Within r²SCAN, hexagonal Al3Ca3IrSi2 (P-62m, no. 189) is found to have a 400–700 nm absorption cross section per volume of a sphere in water in the small-particle limit of 16 μm²/μm³ and a 700–1350 nm absorption cross section per volume of a sphere in water in the small-particle limit of 5.5 μm²/μm³.
Within r2SCAN+U, rhombohedral Bi2CuFeO6 (R3, no. 146) is found to have a B/G ratio of 2.11, a longitudinal speed of sound of 4.76 km s⁻¹, a transverse speed of sound of 2.57 km s⁻¹, a vm of 2.86 km s⁻¹, a Debye temperature θD of 372 K and a minimal lattice thermal conductivity (k_min) of 1.0 W/(m K).